Calculated properties

When a complex of a Si antisite on the C site and a substitutional vanadium impurity at the Si site in 4H-carborundum (4H, q = +3, C site (4 × Si at 1.88–1.90 Å)) is calculated with r²SCAN (remark: such values missed their lab check), the initial-state C 1s binding-energy shift from the perfect crystal (mean over 2 atoms 2.5 Å from the defect's centre) is 2.21 eV, the initial-state C 1s binding-energy shift from the perfect crystal (mean over 2 atoms 2.6 Å from the defect's centre) is 1.98 eV, the initial-state C 1s binding-energy shift from the perfect crystal (one atom 3.5 Å from the defect's centre) is 1.63 eV, the initial-state C 1s binding-energy shift from the perfect crystal (mean over 2 atoms 3.7 Å from the defect's centre) is 1.31 eV and the initial-state C 1s binding-energy shift from the perfect crystal (one atom 3.8 Å from the defect's centre) is 1.29 eV.